First-principles data

[rev-vdW-DF2] Ta(CH3O)2* on Al-terminated Al3Ta(110) (remark: this method missed its lab check): formation energy (against Ta(s), CH4(g), H2O(g) and H2(g)) = 0.48 eV
[DFT (r2SCAN)] nitrogen substituting for oxygen in amorphous InGaZnO4, O site, original bond lengths 1.97 Å (Zn) and 2.06, 2.20, 2.21 Å (In), Fermi energy at the CBM, relative to ½N2 and ½O2 (remark: a learned potential made the glass; not checked against measurements, and a related check on crystals missed; one site in one model): formation energy (charge -1) = 4.06 eV
[DFT (r2SCAN)] O-site F dopant in amorphous InGaZnO (In/Ga/Zn = 1/1/4), O site with Ga, Zn and In neighbors at 1.86, 2.06 and 2.09 Å in the pristine host, Fermi level at the CBM, relative to ½F2 and ½O2 (remark: a learned potential made the glass; not checked against measurements; one site in one model; may include the glass's own relaxation; in a larger cell the conduction band may take its electrons; includes a lasting rearrangement of the glass): formation energy (charge -1) = 1.24 eV
[RPBE//rev-vdW-DF2] MoO2(NH) adsorbed on Mo/N-terminated β-Mo2N(001) (remark: the same calculation in rev-vdW-DF2 missed its lab check): formation energy (against Mo(s), NH3(g), H2O(g) and H2(g)) = -1.41 eV
[HISS] O_i point defect near the interface of a-SiO2 on a-InGaZnO4, 6.2 Å into the amorphous InGaZnO4 from interface 2, bonded to 1 In + 1 O + 1 Zn at charge +2, bonded to 2 Ga + 1 In + 1 Zn at charge -2, Fermi level at the VBM of amorphous InGaZnO4, against O2 molecules (remark: one site in one model; the defect moves or rebonds away from this site; not checked against measurements): formation energy (charge 0) = 1.27 eV
[r2SCAN+rVV10//rev-vdW-DF2] Al(CH3)3I adsorbed on Al-terminated θ-CuAl2(001) (remark: the same calculation in rev-vdW-DF2 missed its lab check; some starts fell apart, so it may be short-lived): formation energy (against Al(s), CH4(g), HI(g) and H2(g)) = -0.43 eV
[optB88-vdW//rev-vdW-DF2] W(CH3NCH2)(N(CH3)2) adsorbed on W(110) (remark: the same calculation in rev-vdW-DF2 missed its lab check): formation energy (against W(s), CH4(g), NH3(g) and H2(g)) = 1.46 eV
[HSE06 (relaxed in HSE06)] interstitial F in amorphous In-Ga-Zn-O with an In:Ga:Zn atomic ratio of 3:1:2, fluoride site at q = -1, F–In bond lengths 2.07 and 2.11 Å, Fermi level at the CBM, referenced to ½F2 (remark: a learned potential made the glass; not checked against measurements; one site in one model): formation energy (charge -1) = -3.18 eV
[rev-vdW-DF2] CH(Si)CHCHCHCH ring adsorbed on the silicon-terminated (10-11) face of hexagonal MoSi2 (remark: this method missed its lab check): formation energy (against SiH4(g), CH4(g) and H2(g)) = 4.11 eV
[r2SCAN+rVV10//rev-vdW-DF2] Nb(CH2)(CH3)* on Si-terminated NbSi2(10-12) (remark: the same calculation in rev-vdW-DF2 missed its lab check): formation energy (against Nb(s), CH4(g) and H2(g)) = 0.61 eV
[rev-vdW-DF2] Ir(CH3C(O)CC(CH3)O)(CO)2 adsorbed on Ir(111) precovered with 5.6 CO per nm², A = 1.61 nm² (remark: this method missed its lab check on clean surfaces): formation energy (against Ir(s), CH4(g), H2O(g) and H2(g)) = 7.71 eV, change in adsorption energy from the clean surface (positive if weaker) = 0.68 eV
[rev-vdW-DF2] RuH2(PF3)3* on Al-terminated RuAl(100) (remark: this method missed its lab check): formation energy (against Ru(s), HF(g), PH3(g) and H2(g)) = -7.49 eV
[r2SCAN+rVV10//rev-vdW-DF2] cyclo[C(C(CH)(CH2))CCHC(CH2)CHCH]* on Ru(10-15) (remark: the same calculation in rev-vdW-DF2 missed its lab check): formation energy (against CH4(g) and H2(g)) = 8.12 eV
[HSE06 (relaxed in HSE06)] N2 molecule at an interstitial site in amorphous InGaZnO with an In:Ga:Zn ratio of 3:2:1, cavity-adjacent site, molecular η¹-N2 when q = 0, terminal N not metal-coordinated, bound N at r(In–N) = 2.63 Å, EC − EF = 0, relative to N2(g) (remark: a learned potential made the glass; not checked against measurements; without dispersion; one site in one model): formation energy (charge 0) = 1.28 eV
[HSE06 (relaxed in HSE06)] one added water molecule (whole or as two hydroxyls) in amorphous Ga-Zn oxide (Ga:Zn = 2:1), at a site beside a void where it rests at charge 0 as a whole molecule, with O bonded to Zn at 2.14 Å, Fermi level at the conduction band minimum, against water vapour (remark: a learned potential made the glass; not checked against measurements, and a related check on crystals missed; without dispersion; one site in one model): formation energy (charge 0) = -0.46 eV
[HISS] N2 molecule at an interstitial site in amorphous InGaZnO with an In:Ga:Zn ratio of 2:1:1, site next to a void, relaxing at q = 0 to an N2 molecule with one N–Zn bond of 2.24 Å and no metal bond on the other N, Fermi level at the CBM, referenced to gas-phase N2 (remark: a learned potential made the glass; not checked against measurements; without dispersion; one site in one model): formation energy (charge 0) = 1.57 eV
[DFT (r2SCAN)] vacant O site near the interface of SiO2 on both polar faces of GaN, 1.8 Å into the amorphous SiO2 from interface 2, the N face, (000-1), of GaN against SiO2, at a site bonded to 1 Ga + 1 Si, Fermi level at the VBM of GaN, against O2 molecules (remark: one site in one model; not checked against measurements): formation energy (charge 0) = 4.07 eV
[RPBE//rev-vdW-DF2] Ni(CO)2 adsorbed on Al/Ni-terminated NiAl(110) (remark: the same calculation in rev-vdW-DF2 missed its lab check): formation energy (against Ni(s), CH4(g), H2O(g) and H2(g)) = 3.62 eV
[RPBE//rev-vdW-DF2] Ta(HN(CH3)2)(N(CH3)2)4N adsorbed on N-terminated ε-TaN(10-11) (remark: the same calculation in rev-vdW-DF2 missed its lab check; some starts fell apart, so it may be short-lived): formation energy (against Ta(s), CH4(g), NH3(g) and H2(g)) = 11.03 eV
[DD-PBE0] interstitial O in amorphous In-Ga-Zn-O with an In:Ga:Zn atomic ratio of 5:1:3, at a site where it rests at charge 0 as a peroxide ion, with O bonded to Zn at 2.02 Å, Zn at 2.03 Å, In at 2.40 Å, and O bonded to In at 2.13 Å, In at 2.14 Å, Fermi level at the conduction band minimum, against ½O2 (remark: a learned potential made the glass; not checked against measurements, and a related check on crystals missed; a single hole may be bound too weakly; one site in one model; includes a lasting rearrangement of the glass): formation energy (charge -1) = 0.26 eV
[rev-vdW-DF2] Ni(CO)2* on the Ni-terminated δ-Ni2Si(100) surface (axes b < a < c) (remark: this method missed its lab check): formation energy (against Ni(s), CH4(g), H2O(g) and H2(g)) = 2.19 eV
[HSE06 (relaxed in HSE06)] N2 interstitial in amorphous In-Ga oxide with a cation ratio of In:Ga = 2:1, site next to a void, relaxing at q = 0 to an N2 molecule with one N–In bond of 2.58 Å and no metal bond on the other N, Fermi level at the CBM, referenced to gas-phase N2 (remark: a learned potential made the glass; not checked against measurements; without dispersion; one site in one model; includes a lasting rearrangement of the glass): formation energy (charge 0) = 1.06 eV
[rev-vdW-DF2] CH3CHC(C)O on the (321) surface of molybdenum (remark: this method missed its lab check): formation energy (against CH4(g), H2O(g) and H2(g)) = 2.16 eV
[optB88-vdW//rev-vdW-DF2] Co(PF3)* on Si-terminated CoSi2(111) (remark: the same calculation in rev-vdW-DF2 missed its lab check): formation energy (against Co(s), HF(g), PH3(g) and H2(g)) = -3.51 eV